{"formula": "half-Heusler NbIrSn", "xc": "DFT-PBEsol", "conduction-band effective mass [m_e]": 0.22}
{"formula": "Y2CS", "sg": "R3m", "xc": "DFT-r2SCAN", "conduction-band effective mass [m_e]": 0.29}
{"formula": "tetragonal Pb₄SSe₂Te", "sg": "P4/mmm, no. 123", "xc": "DFT-r2SCAN", "conduction-band effective mass [m_e]": 0.15}
{"formula": "monoclinic NaAuGeSe₂", "sg": "P2/c, no. 13", "xc": "DFT-PBEsol", "conduction-band effective mass [m_e]": 0.33}
{"formula": "monoclinic SrPb₂O₂F₂", "sg": "C2/m, no. 12", "xc": "r²SCAN+rVV10", "conduction-band effective mass [m_e]": 0.82}
{"formula": "monoclinic CsLiCuAgBr₄", "sg": "C2, no. 5", "xc": "BLYP", "conduction-band effective mass [m_e]": 0.62}
{"formula": "orthorhombic MgPbSe₂", "sg": "Pmn2₁, no. 31", "xc": "DFT-PBEsol", "conduction-band effective mass [m_e]": 0.43}
{"formula": "Au2WS4", "sg": "I-42m", "xc": "r²SCAN+rVV10", "conduction-band effective mass [m_e]": 0.47}
{"formula": "monoclinic SrIn₂I₄", "sg": "C2/m, no. 12", "xc": "DFT (LDA)", "conduction-band effective mass [m_e]": 0.38}
{"formula": "trigonal In₆N₅P", "sg": "P31m, no. 157", "xc": "DFT-HSE06", "conduction-band effective mass [m_e]": 0.06}
{"formula": "tetragonal HfNb₂WO₁₀", "sg": "P4mm, no. 99", "xc": "r²SCAN+rVV10", "conduction-band effective mass [m_e]": 0.90}
{"formula": "Ga3AlP3N", "sg": "R3m", "xc": "N12", "remark": "doubtful: the gap is so narrow that the bands may be inverted", "conduction-band effective mass [m_e]": 0.14}
{"formula": "trigonal Sr₃SSe₂", "sg": "P3̄m1, no. 164", "xc": "TASK", "conduction-band effective mass [m_e]": 0.41}
{"formula": "rhombohedral Zr₃Si₄C₇", "sg": "R3m, no. 160", "xc": "DFT-r2SCAN", "conduction-band effective mass [m_e]": 0.57}
{"formula": "orthorhombic Cs₂TaOBr₃Cl₂", "sg": "Fmm2, no. 42", "xc": "DFT-PBEsol", "remark": "doubtful", "conduction-band effective mass [m_e]": 1.39}
{"formula": "Ca2BiIO6", "sg": "R3", "xc": "GAM", "conduction-band effective mass [m_e]": 0.79}
{"formula": "hexagonal SrPdO₃", "sg": "P6₃mc, no. 186", "xc": "DFT-r2SCAN", "conduction-band effective mass [m_e]": 1.74}
{"formula": "rhombohedral MgSiO₃", "sg": "R32, no. 155", "xc": "DFT-PBEsol", "conduction-band effective mass [m_e]": 0.38}
{"formula": "monoclinic NaSr₂AcSe₄", "sg": "P2/m, no. 10", "xc": "DFT-r2SCAN", "conduction-band effective mass [m_e]": 0.46}
{"formula": "MgHfO3", "sg": "C2/m", "xc": "DFT-PBEsol", "conduction-band effective mass [m_e]": 0.40}
{"formula": "Ba3SrPb2S8", "sg": "C2", "xc": "HISS", "remark": "doubtful", "conduction-band effective mass [m_e]": 0.79}
{"formula": "tetragonal Ti₂Ni₂InSb", "sg": "I4̄2d, no. 122", "xc": "WC", "remark": "doubtful", "conduction-band effective mass [m_e]": 0.74}
{"formula": "Mg6S2Te3Se", "sg": "P1", "xc": "EV93", "conduction-band effective mass [m_e]": 0.24}
{"formula": "monoclinic Zr₄Fe₂Pd₂Bi₃Sb", "sg": "C2, no. 5", "xc": "DFT-PBEsol", "conduction-band effective mass [m_e]": 0.90}
{"formula": "tetragonal InAl₂PAs₂", "sg": "I4̄m2, no. 119", "xc": "WC", "conduction-band effective mass [m_e]": 0.10}
{"formula": "KB2BiO6", "sg": "R-3", "xc": "r²SCAN+D3(BJ)", "conduction-band effective mass [m_e]": 1.06}
{"formula": "tetragonal AgCuCdSiSe₄", "sg": "I4̄, no. 82", "xc": "r²SCAN+D3(BJ)-ATM", "conduction-band effective mass [m_e]": 0.11}
{"formula": "rhombohedral HgBe₂S₂Se", "sg": "R3m, no. 160", "xc": "MVS", "conduction-band effective mass [m_e]": 0.29}
{"formula": "tetragonal Cs₂PoBr₅Cl", "sg": "I4mm, no. 107", "xc": "DFT-PBEsol", "conduction-band effective mass [m_e]": 0.44}
{"formula": "monoclinic Rb₂NaLiZn₂O₄", "sg": "Cm, no. 8", "xc": "AK13", "conduction-band effective mass [m_e]": 0.51}
{"formula": "monoclinic Cu₂GaAlTe₂Se₂", "sg": "C2, no. 5", "xc": "mBJ", "remark": "doubtful", "conduction-band effective mass [m_e]": 0.18}
{"formula": "monoclinic Ca₆STeSe₄", "sg": "C2/m, no. 12", "xc": "SOGGA11", "remark": "doubtful", "conduction-band effective mass [m_e]": 0.37}